DFT results

Within LAK, O interstitial in an electrode/dielectric/electrode stack of (001)-oriented monoclinic HfO$_{2}$ between TiN(111) (0.9 Å from the terminating plane of the electrode at interface 1, density per area 6.3×10¹³ cm⁻²) (remark: one site in one model) is found to have a defect-induced gain in Bader electrons of the electrode of -0.78 and a charge state of the O atom by Bader charge partitioning of -1.38 e.